GGA-PBEsol predicts that YZn2Ge2 (P-3m1) has a cell volume per atom of 19.6 Å³ per atom.